DFT results

K3Bi2ScS6 [C2/m, monoclinic]
functional: r2SCAN+rVV10
average volume per atom: 25.4 A^3/atom

Mg6AgAu5 [Cmmm]
functional: r2SCAN meta-GGA
C_abs/V of a small sphere in water (400–700 nm): 7.6 μm²/μm³
C_abs/V of a small sphere in water (700–1350 nm): 2.2 μm²/μm³

Ti3Zn4Al2 [C2/m]
functional: r2SCAN meta-GGA
formation enthalpy: -0.32 eV/atom

ordered Cr2Ga0.5Al0.5 [P4/mmm, tetragonal]
functional: r2SCAN meta-GGA
net magnetization: 0.01 μ_B/atom